Calculated properties

When Ni$_2$GeTe in #156 (face: (0 0 1)) is calculated with a learned potential, on slabs that it relaxed and DFT didn't, the weighted surface energy ⟨γ⟩ from the Wulff construction (slabs optimised with an ML potential, not with DFT) is 0.29 J m-2, the Wulff area fraction of the main facet family from slabs relaxed with a machine-learning potential but not with DFT is 74 %, the flatness of the Wulff construction from slabs optimized with a machine-learned interatomic potential and not with DFT is 1, the elongation of the Wulff construction from slabs optimized with a machine learning interatomic potential but not with DFT is 1.54, the Wulff shape sphericity (MLIP-relaxed slabs, no DFT relaxation) is 0.84 and the A({001})/A$_{total}$ in the Wulff construction (slabs relaxed by MLIP only, not DFT) is 26 %.
When CaAl2O4 in P21/m is calculated with DD-r2SCANH, the calculated E$_{gap}$ is 8.68 eV.
When the (100) surface of La2Ru2Al in P21/c is calculated with DFT (r2SCAN) (remark: on (100), nearest to Ru), the r2SCAN activation energy for H$_2$ dissociation from the gas phase is 0.13 eV, the TS energy for H$_2$ bond scission calculated with the r2SCAN meta-GGA is 0.13 eV and the E$_{ads}$(dissociated H$_2$, adjacent fragments, r2SCAN) is -0.84 eV.
When CuScO$_2$ containing 10^20.5 Mg atoms/cm³, grown at 1100 °C, anion richness 1 (0 = anion-poor, 1 = anion-rich) and copper share 1 is calculated with HSE06 defect energies in mass-action equilibrium, the log10 of the p-type carrier density in 1/cm³ is 19.67, the base-10 logarithm of the equilibrium solubility in cm⁻³ is 20.21 and the supersaturation Δμ is 0.143 eV.